At the r2SCAN level, Ag6HgBr8 (Fm-3m) shows a net magnetic moment μ of 0.00 Bohr magnetons per atom.
At the r2SCAN, harmonic level, Y3Te2Se2 (C2/m, monoclinic) (element: Y) shows a lowest optical phonon frequency ω_opt(Γ) in r2SCAN (< 0 if imaginary) of 65 1/cm, a highest q = 0 phonon frequency from the analytic part of the r2SCAN dynamical matrix of 195 1/cm, a lowest cell-doubling phonon frequency (r2SCAN, negative if imaginary) of 32 1/cm, a largest imaginary phonon frequency (r2SCAN, given as negative, 0 if none) of 0 1/cm, a maximum phonon wavenumber at the r2SCAN level of 196 1/cm and a r²SCAN mean phonon frequency of 127 1/cm.
According to an optimally tuned hybrid (PBE-based, with a spin-orbit correction), NaInNb(PO4)3 (R-3) has a calculated band gap indirectness (E_dir − E_g) from the optimally tuned hybrid of 0.00 eV.
At the r2SCAN+rVV10 level, Cd2CaS3 (Imm2, orthorhombic) shows a mass per unit volume of 3.73 g cm⁻³, an energy relative to the most stable decomposition products of 136 meV per atom and a cohesive energy per atom of 3.57 eV per atom.